Computed values

r²SCAN ΔSCF gives an In atom (neighbours O at 2.12, 2.18, 2.24, 2.26 and 2.30 Å; H at 1.85 Å; nearest metal In at 3.09 Å; 1.85 Å from the defect) at an O vacancy holding one H (charge +1; as H on metal; the missing O was bonded to 3 In; nearest metals In at 2.1 Å, In at 2.3 Å, In at 2.6 Å, In at 2.9 Å and In at 3.3 Å) in a-InGaZnO (In:Ga:Zn = 5:1:6) (remark: not checked against measurements; a learned potential made the glass; without the cell's charged background, about 0.2 eV higher per unit of positive charge) a core-level In 3d binding-energy shift (relative to its element's mean in the defect-free film) of 0.14 eV. transition-state theory on optB88-vdW//r²SCAN+rVV10 gives the reaction Ru(EtCp)2 → C14H17Ru* + H* (by C-H scission; Ru(EtCp)2 = bis(ethylcyclopentadienyl)ruthenium) at a full inhibitor layer of butanal (bound by butanal → C4H7O* + ½ H2; 3.8 per nm²) on bare Ru(0001) (1.57 nm² cell, gas at 10 Pa) (remark: not checked against measurements; the inhibitors move aside, over an unknown barrier; with estimated vibrations) a Arrhenius activation energy of the reaction from the adsorbed state (250 °C) of 1.33 eV, a log10 of the rate constant of the reaction from the adsorbed state in s⁻¹ (250 °C) of 0.0, a log10 of the reverse rate constant in s⁻¹ (250 °C) of 8.1 and a log10 of the reaction probability per collision (250 °C) of -10.0.